Simulation summary

| compound | space group | theory | remark | formation energy referenced to the P4/mmm phases of Sn3GeTe4 and Sn3GeSe4 [meV atom⁻¹] |
|---|---|---|---|---|
| Sn6Ge2Te3Se5 | #139 | B3LYP | doubtful: it includes the strain energy of another functional's geometry | 14.10 |
| Sn6Ge2TeSe7 | #139 | PBEsol | doubtful: the cell and its end members may not have kept one structure | -1.464 |
| Sn6Ge2Te5Se3 | #71 | HSE06 | doubtful: it includes the strain energy of another functional's geometry | 4.404 |